| formula | system | theory | remark | result |
|---|---|---|---|---|
| C2H5 dissociation into CH3 and CH2 on the Si-terminated (011) surface of PtSi (lattice axes b < a < c) | - | rev-vdW-DF2 | not checked against measurements | energy of reaction with all species adsorbed separately 0.33 eV |
| a-Si3N4 with an areal density of 4.3 per nm² for NH2 and 4.3 per nm² for NH | reaction N-H* + HfCp(OMe)3 → N-Hf(C5H5)(OMe)2* + MeOH (HfCp(OMe)3 = (cyclopentadienyl)trimethoxohafnium), slab cell with a surface area of 1.16 nm² | optB88-vdW//r²SCAN+rVV10 | not checked against measurements; its edge-sharing tetrahedra may be unusually reactive; one patch of a glass that a learned potential made; the slab has a lower form | ΔE_rxn (separated reactants → adsorbed products) -0.64 eV; ΔEr for non-interacting reactants going to non-interacting products -0.14 eV; desorption energy of the gaseous by-product 0.50 eV |
| amorphous HfO2 with 6.7 OH/nm² | reaction Ta(NMe2)5 → Ta(NMe2)4* + NMe2* (with one of the surface's OH pulled off it and onto the Ta, so that the unit has no bond to the surface; Ta(NMe2)5 = pentakis(dimethylamido)tantalum), slab cell with a surface area of 1.19 nm² | HSE06-D3(BJ)//r²SCAN+rVV10 | not checked against measurements; a product has no bond to the surface, and might desorb; one patch of a glass that a learned potential made | ΔE_rxn (separated reactants → adsorbed products) -1.27 eV |
| dissociation of adsorbed AlF3 into AlF2* and F* on Al-terminated Al3Ta(110) | - | rev-vdW-DF2 | this method puts whole depositions too far uphill | energy of reaction with all species adsorbed separately 0.81 eV |
| the reaction Mo(CO)5* → Mo(CO)4* + CO* on Si-terminated tetragonal MoSi2(112) | - | optB88-vdW//rev-vdW-DF2 | this method puts whole depositions too far uphill | energy of reaction with all species adsorbed separately -0.17 eV |
| otherwise clean GaN(11-20) | reaction H* + H* → H2(g) (recombinative desorption) at two bonded surface atoms (Ga-H and N-H), 1.14 nm² cell | HSE06-D3(BJ)//r²SCAN+rVV10 | not checked against measurements | E_rxn to fully separated products 1.29 eV; reaction energy to the adsorbed products, before desorption 1.13 eV; desorption energy of the gaseous product 0.17 eV |
| the reaction H2O* + Cl* → HCl* + OH* on Ni(111) | - | r²SCAN+rVV10//rev-vdW-DF2 | not checked against measurements | energy of reaction with all species adsorbed separately 1.23 eV |
| clean Cu(111) | reaction Hacac → acac* + H* (by O-H scission; Hacac = acetylacetone (enol)), slab cell with a surface area of 0.88 nm² | optB88-vdW//r²SCAN+rVV10 | not checked against measurements | energy change from isolated reactants to adsorbed products, surface annealed -0.54 eV |
| AlHF* → AlH* + F* on Ir(111) | - | optB88-vdW//rev-vdW-DF2 | this method puts whole depositions too far uphill; a bond is so stretched that an adsorbate may be little more than its pieces | energy of reaction with all species adsorbed separately 2.40 eV |
| clean Mo(110) | reaction MoCl5 → MoCl4* + Cl* at a full inhibitor layer of thiophene (bound by thiophene → C4H4S*; 2.6 per nm²), less one molecule per cell,, slab cell with a surface area of 1.54 nm² | rev-vdW-DF2//r²SCAN+rVV10 | not checked against measurements | ΔE_rxn (separated reactants → adsorbed products) -6.61 eV |
| the reaction CH3CH2CHCH2* → CH3CHCHCH2* + H* on Rh(111) | - | RPBE//rev-vdW-DF2 | not checked against measurements | energy of reaction with all species adsorbed separately -0.38 eV |
| the reaction H2O* + I* → HI* + OH* on Si-terminated tetragonal WSi2(112) | - | r²SCAN+rVV10//rev-vdW-DF2 | not checked against measurements | energy of reaction with all species adsorbed separately 0.44 eV |
| the reaction Sc(Me-amd)2* → Sc(Me-amd)* + Me-amd* on Al/Sc-terminated Al3Sc(111) | Me-amd: N,N'-dimethylacetamidinate | r²SCAN+rVV10//rev-vdW-DF2 | this method puts whole depositions too far uphill | energy of reaction with all species adsorbed separately 0.53 eV |
| decomposition of adsorbed Al(N(CH3)2)3Cl to adsorbed Al(N(CH3)2)3 and adsorbed Cl on γ-TiAl(110) with Al termination | - | optB88-vdW//rev-vdW-DF2 | this method puts whole depositions too far uphill | energy of reaction with all species adsorbed separately 0.20 eV |
| amorphous SiO2 with 4.1 OH/nm² | reaction Mo(CO)6 → Mo(CO)5* + CO at a full inhibitor layer of HCOOH (bound by HCOOH + OH* → CHO2* + H2O; 4.1 per nm²), slab cell with a surface area of 1.45 nm² | ωB97M-V//r²SCAN+rVV10 | not checked against measurements; one patch of a glass that a learned potential made; the slab has a lower form | ΔE_rxn (separated reactants → adsorbed products) 0.38 eV |
| clean W(110) | reaction HfCl4 → HfCl3* + Cl* at a full inhibitor layer of dichlorodimethylsilane (bound by SiMe2Cl2 → SiC2H6* + 2 Cl*; 2.0 per nm²), slab cell with a surface area of 1.48 nm² | rev-vdW-DF2//r²SCAN+rVV10 | not checked against measurements; the inhibitors move aside, over an unknown barrier | ΔE_rxn (separated reactants → adsorbed products) -0.69 eV |
| amorphous WO3 with 4.1 OH per nm² (a model of tungsten's native oxide) | reaction C2H3O2* + H* → AcOH at a full inhibitor layer of acetic acid (bound by AcOH + OH* → C2H3O2* + H2O; 3.4 per nm²), 1.46 nm² cell | ωB97M-V//r²SCAN+rVV10 | r2SCAN+rVV10 missed its lab check on layers' densities and losses; one patch of a glass that a learned potential made | ΔEr (products adsorbed on the surface) 0.59 eV; reaction energy ΔE, products fully separated 1.52 eV; desorption energy of the gaseous by-product 0.93 eV |
| dissociation of adsorbed SiF3I into SiF2I* and F* on Si-terminated NiSi2(111) | - | RPBE//rev-vdW-DF2 | not checked against measurements | energy of reaction with all species adsorbed separately -0.57 eV |
| a-SiBCN containing 8 at.% H (Si28B24N54C8H10 cell) | reaction B-C + H2 → B-H + H-C of one molecule with one B-C bond, at one 1.72 Å B–C bond selected for a low transition-state energy, attacked B coordinated by 1 N and 2 C, leaving C by 4 B at 87°, 109° and 119° to that bond | r²SCAN+rVV10 | this method missed its lab check on reaction energies; the glass is a bond-switching model; this glass's gap and easiest reactions may be those of defects | product-state energy with the free molecule plus empty glass as the zero of energy (negative = more stable) -0.96 eV |
| stepped Si(001)-(2×1) with rebonded SB steps, H-terminated except at the reaction site | reaction PH2* + H* → PH* + H2(g) (elimination from an adsorbed fragment; the group's H leaves with the other site's H) at two neighbouring rebonded atoms at a step's foot (Si-PH2 and Si-H), lateral cell area of 4.73 nm² | HSE06-D3(BJ)//r²SCAN+rVV10 | not checked against measurements; the path's product lies well above the lowest | E_rxn to fully separated products 2.44 eV; reaction energy to the adsorbed products, before desorption 2.38 eV; desorption energy of the gaseous product 0.06 eV |
| loss of a C atom from CHCHC* to give C2H2* + C* on an Al-terminated θ-CuAl2(001) slab | - | RPBE//rev-vdW-DF2 | not checked against measurements | energy of reaction with all species adsorbed separately 0.52 eV |
| OSiO* → SiO* + O* on Co/Si-terminated CoSi(100) | - | optB88-vdW//rev-vdW-DF2 | not checked against measurements | energy of reaction with all species adsorbed separately 0.55 eV |
| reaction Mo(N(CH3)2)(NH)* → Mo(N(CH3)2)* + NH* on Mo/N-terminated β-Mo2N(001) | - | RPBE//rev-vdW-DF2 | this method puts whole depositions too far uphill | energy of reaction with all species adsorbed separately 0.81 eV |
| dissociation of adsorbed SiHCl into SiCl* and H* on Si-terminated TaSi2(10-12) | - | optB88-vdW//rev-vdW-DF2 | not checked against measurements | energy of reaction with all species adsorbed separately -0.28 eV |